an N dangling bond (backed by two Si) with added H near the interface of Si3N4 on the polar faces of Al0.25Ga0.75N, 5.3 Å into the amorphous Si3N4 from interface 1, the metal face, (0001), of Al0.25Ga0.75N against Si3N4
functional: DFT-r2SCAN
remark: one site in one model; a lower structure may be missing; not checked against measurements
passivation reaction energy (negative if exothermic) exchanging atoms with H2 molecules (Fermi level at mid-gap of Al0.25Ga0.75N): -2.02 eV

metal-ferroelectric-metal stack of (111)-oriented Pca2_1 Hf<sub>0.5</sub>Zr<sub>0.5</sub>O<sub>2</sub> and Ir(111) electrodes at zero bias, 6 cation planes thick, ordered alloy, fcc Ir strained to fit the film, abrupt single-domain model, polarization counted from cubic fluorite, with 1 O added for each outermost cation at its top interface
functional: TASK on r²SCAN+rVV10 geometries
remark: not checked against measurements
difference between the polarities in the two interfaces' mean electron barrier (polarized up minus down): -0.15 eV

W2C [P-31m], Fe migration by the vacancy mechanism, on W's site, paired with a vacancy of W
functional: DFT-r2SCAN
remark: not checked against measurements; activation energies built on it missed their lab check
migration barrier (along [001]): 2.65 eV
upper bound on the migration barrier (in all three dimensions): 2.77 eV
top of the highest hop in which the guest moves (above the lowest guest-vacancy pair): 1.47 eV

the reaction Co(CO)2(NO)* → Co(CO)(NO)* + CO* on Co(0001)
functional: harmonic transition-state theory on r²SCAN+rVV10//rev-vdW-DF2
remark: the same calculation in rev-vdW-DF2 missed its lab check on barriers; a ligand is bound by another atom than usual
log10 of the forward rate constant in s⁻¹ (200 °C): 5.9
log10 of the forward rate constant in s⁻¹ (300 °C): 7.2
log10 of the forward rate constant in s⁻¹ (400 °C): 8.0

zircon-type ZrSiO<sub>4</sub>, nearest-neighbor Al<sub>Si</sub>–F<sub>O</sub> pair, charge -1, spin 1/2, about Cs symmetry, nucleus: O with 1 Si at 1.62 Å and 2 Zr at 2.14 to 2.27 Å, 2.27 Å from the atom with the most spin
functional: DFT-HSE06
isotropic ¹⁷O hyperfine coupling a: 1.55 MHz
axial ¹⁷O hyperfine coupling b (A∥ = a + 2b): -0.66 MHz
quadrupole coupling eQVzz/h of ¹⁷O: -3.20 MHz
field-gradient asymmetry η: 0.51
net spin on the atom (in its Voronoi cell): 0.010 electrons
net p spin on the atom (in its PAW sphere): -0.001 electrons

hydroxylated monoclinic HfO2(-111), with 2.3 terminal OH and 2.3 bridging OH per nm², band of the C-H stretch of CH2 bonded to C and Ga (mixed with the C-H stretch of CH3 bonded to C; the higher in wavenumber of 2 such; one mode per cell) at the reacting site after the step O-H* + GaEt3 → O-GaEt2* + C2H6, 1.3 nm² cell
functional: r²SCAN+rVV10
remark: not checked against measurements; the product may have lower forms
infrared intensity (per cell, field normal to the surface): 0.0 km/mol

amorphous In-Zn oxide (In:Zn = 1:2), In atom (bonded to 4 O; to 5 O without the defect; 3.50 Å from the defect) at interstitial H (charge +1; as a hydroxyl; nearest metals In at 2.5 Å, In at 2.5 Å, In at 2.6 Å, In at 2.7 Å and In at 3.5 Å)
functional: HSE06 on r²SCAN geometries
remark: such values missed their lab check, which had only other elements; a learned potential made the glass; includes a lasting rearrangement of the glass
quadrupole coupling C_Q of ¹¹⁵In: -330 MHz

the reaction AlH(CH3)2* → AlH(CH3)* + CH3* on Al-terminated Al3Ta(110) precovered with 3.6 N(CH3)2 per nm², 1.4 nm² cell
functional: harmonic transition-state theory on r²SCAN+rVV10//rev-vdW-DF2
remark: the same calculation in rev-vdW-DF2 missed its lab check on clean surfaces' barriers; an adsorbed state may be short-lived; the layer rearranges into a higher form than its reference, and a lower one may exist; only an estimate, as no saddle converged
log10 of the backward rate constant in s⁻¹ (300 °C, per site at unit coverages): 6.3

gaseous SiH(NMe2), name: (dimethylamido)hydridosilicon
functional: binary-encounter-Bethe (BEB) theory on G0W0 levels//ωB97X-D3(BJ)
remark: not checked against measurements
electron-impact ionization rate coefficient (Maxwellian electrons, kT = 2 eV): 6.1e-16 m³/s
electron-impact ionization rate coefficient (Maxwellian electrons, kT = 3 eV): 3.9e-15 m³/s
electron-impact ionization rate coefficient (Maxwellian electrons, kT = 5 eV): 2.1e-14 m³/s
electron-impact ionization rate coefficient (Maxwellian electrons, kT = 10 eV): 9.8e-14 m³/s

cluster of 6 niobium atoms on a silanized, (101)-oriented α-cristobalite SiO<sub>2</sub> substrate with 2.4 trimethylsilyloxy and 2.4 OH groups per square nanometre, unreacted with the surface
functional: HSE06+D3(BJ)//r²SCAN+rVV10
remark: the same calculation in r2SCAN+rVV10 missed its lab check; may include a change of the surface itself; an atom lies within the surface; rests on an intact structure that is metastable against reacting with the surface; the flat form isn't level
energy of the heaped or upright form less the flat-lying form: -3.37 eV

fluorine incorporated in place of oxygen in an amorphous Ga-Zn-O network (Ga-to-Zn ratio of 1 to 1), charge -1, as a fluoride ion, with two electrons trapped near it, with F bonded to Ga at 1.93 Å, Zn at 2.35 Å, Zn at 2.36 Å
functional: DFT-r2SCAN
remark: a learned potential made the glass
highest harmonic wavenumber of the defect's atoms, with the host held: 383 cm-1
Bader charge of that F: -0.81 e

HfO<sub>2</sub> (polar orthorhombic Pca2₁) doped with Y on 6.25% of the cation sublattice and charge-balanced by vacancies on 1.56% of O sites, (111) film at +3% biaxial strain, one quasi-random Hf30Y2O63 cell, uniform polarization reversal with oxygen crossing the cation planes, through Pbcm
functional: DFT-r2SCAN
remark: the same calculation in r2SCAN+rVV10 missed its lab check; real films switch at far lower fields
intrinsic coercive field from the path's steepest slope (forward): 20.7 MV/cm
intrinsic coercive field from the path's steepest slope (backward): 19.4 MV/cm

F-terminated Si(100)-(2×1) (one F per dimer atom), O atom (in CH2O2; bonded to C, and to Si of the surface) of reacted HCOOH (inserted into a surface Si-Si bond), coverage 0.85 per nm²
functional: HSE06 ΔSCF on r²SCAN+rVV10 geometries
remark: not checked against measurements; other products may be lower
core-level O 1s binding-energy shift (relative to O bonded to C in gaseous HCOOH): -0.66 eV

amorphous InGaZnO4 (cooled at 270 K/ps), Ga atom (bonded to 4 O; 3.14 Å from the defect) at an O vacancy with one H 2.3 Å away (charge -1; as H on metal; the missing O was bonded to 2 In and 2 Zn; the metals nearest to the vacant site are Zn at 1.6 Å, In at 1.8 Å, Zn at 1.9 Å, In at 2.3 Å and Ga at 3.4 Å)
functional: LAK on r²SCAN geometries
remark: such values missed their lab check; a learned potential made the glass; it may ionize in a larger cell; metals trap two of the electrons, and in HSE06 such forms are almost never as stable as charge +1
quadrupole coupling C_Q of ⁷¹Ga: 20.3 MHz

SiO2 on Si3N4, added Sb atom (bonded to 3 N at 2.11 to 2.43 Å and 1 Si at 2.62 Å; 6.5 Å into the amorphous Si3N4 from the interface) at a Si dangling bond (backed by three N) with Sb in place of the Si (charge -2; 6.5 Å into the amorphous Si3N4 from the interface) in a stack
functional: PBEsol ΔSCF on HSE06 geometries
remark: atoms' shifts narrowly missed their lab check; one small model of the interface; the defect has rebonded away from its first site
difference of the Sb 3d binding energy from that of gaseous SbH3 (the solid's counted from the valence band maximum of amorphous Si3N4, and the gas's from the vacuum level): -8.65 eV

amorphous In-Ga-Zn oxide (In:Ga:Zn = 3:1:2), metal atom (of those within 4 Å) whose 1s level changes most at interstitial H (charge +1)
functional: HSE06 on r²SCAN geometries
remark: such values missed their lab check, which had only other elements; a learned potential made the glass; some sites aren't minima in HSE06; some sites include a lasting rearrangement of the glass
size of the quadrupole coupling C_Q of ¹¹⁵In (mean over 11 sites where that is In): 247 MHz
size of the quadrupole coupling C_Q of ¹¹⁵In (lowest of 11 sites where that is In): 127 MHz
size of the quadrupole coupling C_Q of ¹¹⁵In (highest of 11 sites where that is In): 342 MHz
scatter (1σ) of the size of the quadrupole coupling C_Q of ¹¹⁵In (over 11 sites where that is In): 76 MHz
size of the quadrupole coupling C_Q of ¹¹⁵In (mean over the 5 sites where it's bonded to 5 O): 265 MHz